Calculated properties

When Ba3LaPd3Si20 [Pm-3n] is calculated with r2SCAN, the G is 37 GPa and the E is 97 GPa. When spinel Ga₂ZnO₄ (temperature: 300, bands: hse06, carriers: electrons, doping: 19) is calculated with strained cells' levels (r2SCAN, without spin-orbit coupling), the electron DP constant is 7.8 eV. We ran HSE06 on Al₄InTl₄CsGe₅O₂₀ [P4̄, no. 81] and found that its average volume per atom is 19.2 Å³/atom. We ran r2SCAN+rVV10 on AlZn₂CuTe₄ [I4̄, no. 82] and found that its enthalpy of formation is -0.46 eV atom⁻¹. When Th₂NaSi₆N₁₁ [P4bm, no. 100] is calculated with r2SCAN, the density is 5.52 g/cc, the energy above the convex hull of competing phases is 10 meV/atom and the cohesive energy Ec is 6.07 eV atom⁻¹. When NbBiBaKO₆ [F4̄3m, no. 216] is calculated with r2SCAN, the compression modulus is 140 GPa. When Fe2O(PO4) [C2/c] is calculated with r2SCAN+U, the G is 69 GPa and the E is 183 GPa. We ran r2SCAN on Zr₃C₂Bi [P6₃/mmc, no. 194] and found that its density is 8.33 g/cc, its energy above the convex hull of competing phases is -11 meV/atom, its cohesive energy Ec is 6.62 eV atom⁻¹ and its total density of states (TDOS) at EF is 0.32 per eV per atom. When OsW₂N [P6̄m2, no. 187] is calculated with r2SCAN, the compression modulus is 384 GPa. We ran phonons alone in r2SCAN, at 300 K on Mg₂Ca [Fd3̄m, no. 227] and found that its electronic mean free path ℓ at T = 300 K from r²SCAN, with any spin–orbit coupling correction included is 16.0 nm and its phonon-limited electrical resistivity at 300 K (r2SCAN, including any spin-orbit correction) is 9.31 uOhm cm. We ran r2SCAN on Nb₂MgSi₂ [P4/mbm, no. 127] and found that its average volume per atom is 16.0 Å³/atom. When SrPrIO6 [P-31c] is calculated with r2SCAN0, of the electrons alone, at long wavelengths, the birefringence is 0.143 and the refraction index is 1.738. We ran r2SCAN on the (022̄1) surface of Y₆SbS₆ [R3̄, no. 148] and found that its γ_surf is 0.71 J m-2. We ran r2SCAN+rVV10 on AlInSb₂ [I4̄2d, no. 122] and found that its magnetic moment per atom is 0.00 μ_B/atom. When Hf₂Se₃S₃ [Pm, no. 6] is calculated with r2SCAN+rVV10, the lattice thermal conductivity along the most conductive direction at 300 K (BTE, r2SCAN) is 16.47 W m-1 K-1. We ran r2SCAN on Cd₃Ge₂Te₃Se₂ [R3m, no. 160] and found that its electronic contribution to the dielectric constant from r2SCAN is 13.88. When double perovskite OsFeCa₂O₆ [P2₁/c, no. 14] is calculated with r2SCAN+U, the compression modulus is 180 GPa. We ran r2SCAN+rVV10 on Sn₄Ba₇Sb₃O₂₁ [R3̄m, no. 166] and found that its G is 92 GPa and its E is 230 GPa. We ran HSE06 on LaSeS [P4bm] and found that its phonon mean free path at 50% cumulative lattice thermal conductivity at 300 K (BTE, HSE06) is 30.0 nm and its four-phonon scattering fraction for heat-carrying phonons at 300 K (BTE, HSE06) is 5.0 %. When In₅YAs₆ [Cm, no. 8] is calculated with r2SCAN, the G is 20 GPa and the E is 54 GPa. When La3AuIn2Se8 [I-42d] is calculated with r2SCAN, the G is 17 GPa and the E is 46 GPa. When AlS [P6₃/mmc, no. 194] is calculated with r2SCAN, the density is 2.16 g/cc, the energy above the convex hull of competing phases is 18 meV/atom and the cohesive energy Ec is 4.29 eV atom⁻¹. We ran r2SCAN on W₇Sc₈Gd₈TeO₄₈ [P1, no. 1] and found that its compression modulus is 165 GPa. We ran r2SCAN+U on NiRaO₃ [R3̄m, no. 166] and found that its compression modulus is 101 GPa.